| Compound | Case | Functional | Remark | Potential energy referenced to the undisturbed surface and a distant projectile [eV] |
|---|---|---|---|---|
| α-cristobalite SiO2(101) with 4.9 single silanols per nm² | one impact of a neutral 50 eV Ar atom, incident along the normal, on a line that passes 0.60 Å from H 0.1 Å above the top and 1.31 Å from O 0.3 Å below the top, slab at 0 K, at the moment of the greatest force on the projectile | DFT (r2SCAN) | not checked against measurements; one trajectory, not a mean | 27.18 |
| rearranged form of bare β-Si3N4(0001) | one impact of a neutral 25 eV N atom, incident along the normal, on a line that passes 1.78 Å from N 0.8 Å below the top and 0.46 Å from Si 1.9 Å below the top, slab at 0 K, at the moment of the greatest force on the projectile | RPBE on r2SCAN geometries | not checked against measurements; one trajectory, not a mean | 16.19 |
| hydroxylated monoclinic HfO2(-111), with 2.3 terminal OH, 2.3 bridging OH and 2.3 H2O per nm² | one impact of a neutral 25 eV Ar atom, incident along the normal, aimed at a point 0.1 Å from the highest Hf atom, on a line that passes 1.78 Å from O 1.0 Å below the top and 0.10 Å from Hf 2.1 Å below the top, slab at 0 K, at the moment of the greatest force on the projectile | RPBE on r2SCAN geometries | not checked against measurements; one trajectory, not a mean | 20.98 |
| Si(111), with one H on each top Si atom | one impact of a neutral 25 eV Ar atom, incident along the normal, aimed at a point 0.1 Å from the highest Si atom, on a line that passes 0.10 Å from H 1.5 Å above the top and 0.10 Å from Si at the top, slab at 0 K, at the moment of the greatest force on the projectile | RPBE on r2SCAN geometries | not checked against measurements; one trajectory, not a mean | 7.64 |